DFT results

- trigonal Ge3B7As3N7 (P3, #143): r2SCAN formation energy -0.97 eV per atom
- tetragonal GeB39P40 (P-4, #81): r2SCAN+rVV10 formation energy -0.46 eV per atom
- cubic Ba2Pa2O7(1 0 0) (Fd-3m, #227): r2SCAN (remark: may be polar) γ_surf 1.49 J/m²
- tetragonal CuNiO2 (I41/amd, #141): r2SCAN volume per atom 9.3 Å^3/atom